{"formula": "Cu3Mg(OH)6Cl2", "sg": "P-3m1, No. 164", "xc": "r2SCAN+U+rVV10", "formation enthalpy [eV/atom]": -1.3}